DFT results

* amorphous Ta2O5 with 4.7 OH per nm², MoO2Cl2 adsorbed on a full inhibitor layer of aniline (bound by aniline + OH* → C6H6N* + H2O; 3.9 per nm²), less one molecule per cell,, 1.27 nm² cell: optB88-vdW//r2SCAN+rVV10 (remark: not checked against measurements; one patch of a glass that a learned potential made; the slab has a lower form) molecular adsorption energy, E(surface + molecule) − E(surface) − E(molecule) -0.70 eV
* amorphous SiO2 with 4.1×10¹⁴ OH/cm², SiH3Cl adsorbed, supercell area of 1.45 nm²: ωB97M-V//r2SCAN+rVV10 (remark: not checked against measurements; one patch of a glass that a learned potential made; the slab has a lower form) molecular adsorption energy, E(surface + molecule) − E(surface) − E(molecule) -0.60 eV
* disordered RuO2 layer on Ru(0001), with 3.8 OH per nm² (a model of ruthenium's native oxide), tetrakis(dimethylamido)hafnium adsorbed on a full inhibitor layer of (dimethylamino)trimethylsilane (bound by SiMe3(NMe2) + H* → SiC3H9* + C2H7N; 2.5 per nm²), less one molecule per cell,, 1.57 nm² cell: r2SCAN+rVV10 (remark: not checked against measurements; one patch of a glass that a learned potential made) molecular adsorption energy, E(surface + molecule) − E(surface) − E(molecule) -1.06 eV
* clean W(110) surface, tricarbonyl(cycloheptatriene)molybdenum adsorbed on a full inhibitor layer of (dimethylamino)trimethylsilane (bound by SiMe3(NMe2) → SiC5H14N* + ½ H2; 2.0 per nm²), less one molecule per cell,, supercell area of 1.48 nm²: r2SCAN+rVV10 (remark: not checked against measurements; the adsorbed molecule has taken so much charge that it has all but reacted) molecular adsorption energy, E(surface + molecule) − E(surface) − E(molecule) -5.90 eV
* amorphous TiO2 with 4.1×10¹⁴ OH/cm², HfCl4 adsorbed, supercell area of 1.46 nm²: optB88-vdW//r2SCAN+rVV10 (remark: not checked against measurements; one patch of a glass that a learned potential made) molecular adsorption energy, E(surface + molecule) − E(surface) − E(molecule) -1.96 eV
* dimerized (100) face of Si0.5Ge0.5 (2×1 reconstruction, every dimer atom singly Cl-terminated), GeH4 adsorbed, supercell area of 1.22 nm²: rev-vdW-DF2//r2SCAN+rVV10 (remark: not checked against measurements; one random arrangement of the alloy) molecular adsorption energy, E(surface + molecule) − E(surface) − E(molecule) -0.13 eV
* amorphous Al2O3 with 7.2×10¹⁴ OH/cm², MoF6 adsorbed on a full inhibitor layer of ethanol (bound by EtOH + OH* → C2H5O* + H2O; 5.4 per nm²), supercell area of 1.11 nm²: optB88-vdW//r2SCAN+rVV10 (remark: not checked against measurements; one patch of a glass that a learned potential made; the adsorbed precursor has a lower state, perhaps behind a barrier; the slab has a lower form) molecular adsorption energy, E(surface + molecule) − E(surface) − E(molecule) -0.62 eV
* NH2/NH-terminated amorphous Si3N4 (4.3 NH2/nm², 4.3 NH/nm²), RuO4 adsorbed on a full inhibitor layer of butanoic acid (bound by nPrCOOH + NH2* → C4H7O2* + NH3; 4.3 per nm²), less one molecule per cell,, supercell area of 1.16 nm²: r2SCAN+rVV10 (remark: not checked against measurements; one patch of a glass that a learned potential made; the slab has a lower form) molecular adsorption energy, E(surface + molecule) − E(surface) − E(molecule) -0.51 eV
* clean (100)-oriented TiN surface, MoOCl4 adsorbed on a full inhibitor layer of bis(dimethylamino)dimethylsilane (bound by SiMe2(NMe2)2 → SiC4H12N* + C2H6N*; 1.1 per nm²), supercell area of 1.78 nm²: r2SCAN+rVV10 (remark: not checked against measurements) molecular adsorption energy, E(surface + molecule) − E(surface) − E(molecule) -5.83 eV
* clean Mo(110) surface, trimethylaluminium adsorbed, supercell area of 1.12 nm²: optB88-vdW//r2SCAN+rVV10 (remark: not checked against measurements; a lower, reacted state exists) molecular adsorption energy, E(surface + molecule) − E(surface) − E(molecule) -1.76 eV
* amorphous HfO2 with 6.7×10¹⁴ OH/cm², tetrakis(ethylmethylamido)hafnium adsorbed on a full inhibitor layer of (dimethylamino)trimethylsilane (bound by SiMe3(NMe2) + H* → SiC3H9* + C2H7N; 2.5 per nm²), supercell area of 1.19 nm²: rev-vdW-DF2//r2SCAN+rVV10 (remark: not checked against measurements; one patch of a glass that a learned potential made) molecular adsorption energy, E(surface + molecule) − E(surface) − E(molecule) -0.81 eV
* bare Ru(0001), tetrakis(dimethylamido)titanium adsorbed, 1.01 nm² cell: rev-vdW-DF2//r2SCAN+rVV10 (remark: this method missed its lab check on desorption; crowded by its periodic images) molecular adsorption energy, E(surface + molecule) − E(surface) − E(molecule) -3.02 eV
* amorphous WO3 slab with a surface OH density of 4.1 per nm², modeling the native oxide on tungsten, MoO2Cl2 adsorbed on a full inhibitor layer of acetic acid (bound by AcOH + OH* → C2H3O2* + H2O; 3.4 per nm²), less one molecule per cell,, supercell area of 1.46 nm²: optB88-vdW//r2SCAN+rVV10 (remark: not checked against measurements; one patch of a glass that a learned potential made) molecular adsorption energy, E(surface + molecule) − E(surface) − E(molecule) -0.84 eV
* clean Cu(111) surface, tetraisopropoxohafnium adsorbed on a full inhibitor layer of acetylacetone (enol) (bound by Hacac → C5H7O2* + ½ H2; 2.7 per nm²), supercell area of 1.48 nm²: optB88-vdW//r2SCAN+rVV10 (remark: not checked against measurements; the inhibitors move aside, over an unknown barrier) molecular adsorption energy, E(surface + molecule) − E(surface) − E(molecule) -1.25 eV
* hydroxylated m-ZrO2(-111) surface (4.5 bridging OH/nm²), MoO2Cl2 adsorbed on a full inhibitor layer of butylphosphonic acid (bound by BuPO3H2 + OH* → PC4H10O3* + H2O; 4.5 per nm²), less one molecule per cell,, supercell area of 1.33 nm²: HSE06-D3(BJ)//r2SCAN+rVV10 (remark: not checked against measurements; includes a rearrangement of the surface; the reference layer relaxed to a lower form) molecular adsorption energy, E(surface + molecule) − E(surface) − E(molecule) -1.02 eV